Simulation summary

- Ba2AuBi (P4/mmm): r2SCAN+rVV10 DOS at E_F with SOC 0.35 per eV per atom
- Ni₂Co₇Sc₃ (R3̄m): r²SCAN μ_0M_s 0.73 T, spin polarisation P(E_F) -54 %
- ZnTi₄C₂Sb (P6̄m2): r²SCAN reflectance at 450 nm 41 %, reflectance at 550 nm 46 %, reflectance at 633 nm 57 %, reflectance at 650 nm 59 %
- Er₃HoLi₄S₈ (R3̄m): r²SCAN average electron effective mass 0.49 m₀
- RhRu₄V₅ (P4/mmm): r²SCAN magnetic moment per atom 0.52 μB/atom
- huntite-type LaFe₃B₄O₁₂: r2SCAN+U average spin moment m_s per Fe site including the moments it induces 5 μ_B
- AuPd₆Sb (P6̄m2): r²SCAN volume 15.9 Å^3/atom
- SnPF₇ (P1): r2SCAN+rVV10 elastic constant C11 36.4 GPa, elastic constant C12 13.7 GPa, elastic constant C13 7.8 GPa, elastic constant C22 73.6 GPa, elastic constant C23 28.3 GPa, elastic constant C33 49.7 GPa
- Hf3AuGa3 (C2/m): r²SCAN ħω_p 2.83 eV, root-mean-square Fermi velocity 3.01 ×10⁵ m/s, ρ_0 × λ 21.2 ×10⁻¹⁶ Ω m², minimum unscreened plasma frequency 2.59 eV, maximum Drude plasma frequency 3.12 eV, ρλ along the most favorable axis 17.5 ×10⁻¹⁶ Ω m²
- RuCoF₅ (C2/c), recoil-free γ-ray resonance absorption by ruthenium-99: r²SCAN Ru isomer shift relative to Ru metal -0.79 mm/s, Mössbauer quadrupole coupling of ruthenium -1.45 mm/s, main component V_zz of the EFG tensor at Ru -18.7 ×10²¹ V/m², asymmetry parameter of the electric field gradient at Ru 0.33
- CuAuNb2S4 (P-3m1): r²SCAN B/G 2.65, P-wave velocity V_P 5.10 km/s, transverse acoustic velocity 2.55 km/s, Debye velocity 2.86 km/s, T_D 323 K, κ_min 0.82 W/mK
- Li2PtTeO6 (Pnn2): r²SCAN r²SCAN energy gap without spin-orbit interaction 2.19 eV
- BaLaAg2Sb2 (P-3m1): r2SCAN+rVV10 size of the La NMR quadrupolar coupling C_Q 7.08 MHz, maximum lanthanum nuclear quadrupole resonance (NQR) frequency 1.52 MHz, main component V_zz of the EFG tensor at Ag 12.0 ×10²¹ V/m², asymmetry parameter of the electric field gradient at Ag 0.00, main component V_zz of the EFG tensor at Sb -11.9 ×10²¹ V/m², asymmetry parameter of the electric field gradient at Sb 0.00
- RbF·H₂O (Pnma): HSE calculated minimum direct band gap 7.50 eV, calculated band gap including spin-orbit coupling 7.50 eV
- PtMo₃Ta₄ (Pmmm): r²SCAN average QTAIM atomic volume of Ta 14.8 Å³, average QTAIM atomic volume of Mo 17.5 Å³, average QTAIM atomic volume of Pt 21.1 Å³
- Ga₂NiHf (Cmcm): r²SCAN free-carrier plasma energy without interband screening 3.77 eV, lowest principal unscreened plasma frequency 3.19 eV, lowest plasmon energy 16.04 eV, solar energy absorption of an opaque layer 47 %, T_lum (film thickness 10 nm) 24 %, bandwidth of hyperbolic dispersion 0.00 eV